zinc metastannate (ZnSnO3) (space group C2/m, No. 12), (001) facet, 5.9 Å film by HSE06@PBE => calculated E_gap 3.55 eV [lab value: ZnSnO3 (phase not stated): band gap = 3.5 eV (1e+20 carriers per cm³)]
NiPtSi2(010) (space group Pmc21, No. 26), 17.6 Å film by LDA => vacuum work function 5.00 eV
Bi2Ti4O11 (space group C2/m), neutral Ti interstitial, 34-atom cell by r2SCAN (remark: doubtful: the moment doesn't fit the electron count, so bands are partly filled on this k-mesh) => total magnetization of the cell 1.857 Bohr magnetons, largest local magnetic moment (spin contribution) 0.326 Bohr magnetons
Zn3Hg5CdMg3S12 (space group P31m, No. 157) by LDA => orientationally averaged effective hole mass (harmonic average) 0.303 m_e